{"compound": "Ir3Pt", "space_group": "Cmmm", "system": "Ag substituting for Pt, 1 in 8", "method": "vdW-DF-cx", "remark": "doubtful: it includes the strain energy of another functional's geometry", "energy of substitution [eV]": 1.12}
{"compound": "L12 MnPt3", "space_group": "Pm-3m", "system": "(111) surface, t_film = 11.2 Å", "method": "MACE-MPA-0 (machine-learned potential)", "surface energy [J m⁻²]": 1.69}
{"compound": "ordered TiSi0.5Ge0.5", "space_group": "Pmn21", "method": "PBEsol", "N(E) within ~0.2 eV of EF [states/eV per atom]": 0.297}
{"compound": "ordered Hf0.5Zr0.5O2", "space_group": "P21", "system": "(100) surface, t_film = 15.3 Å", "method": "r2SCAN", "surface energy [J m⁻²]": 1.81}
{"compound": "TaWMoN3", "space_group": "P3m1", "system": "neutral Mo vacancy, 24-atom cell", "method": "PBEsol", "mean radial displacement of the defect's first coordination shell (positive outward) [angstrom]": 0.034, "maximum host-atom displacement [angstrom]": 0.093}
{"compound": "Pd3P2S8", "space_group": "P-3m1", "method": "vdW-DF", "remark": "doubtful: it includes the strain energy of another functional's geometry", "E_f [eV per atom]": -0.37}
{"compound": "Fe3CoB2", "space_group": "Fmm2", "system": "(110) surface, t_film = 7.2 Å", "method": "r2SCAN", "net magnetic moment μ [Bohr magnetons per atom]": 1.47}
{"compound": "PtCoO2", "space_group": "R-3m", "method": "PBEsol", "mean carrier speed at the Fermi energy [10⁵ m/s]": 5.983}
{"compound": "tetragonal WSi2", "system": "+2% biaxial strain in the (001) plane", "method": "PBE", "N(E) within ~0.4 eV of EF [states/eV per atom]": 0.128}
{"compound": "fct FePt", "system": "(110) surface, t_film = 7.6 Å", "method": "WC", "remark": "doubtful", "spin polarisation near the Fermi level [%]": -56.31}
{"compound": "WS2", "system": "P substituting for S in a sheet, 1 in 24", "method": "PBEsol", "a [angstrom]": 3.153, "geometric thickness (center to center of the outermost atoms) [angstrom]": 3.174, "average nearest-neighbor distance at the 3-coordinate dopant site [angstrom]": 2.423, "per-atom area change ΔA/A0 [%]": 0.444}
{"compound": "Ge5Si", "space_group": "P3m1", "method": "HSE06", "calculated minimum direct band gap [eV]": 0.805}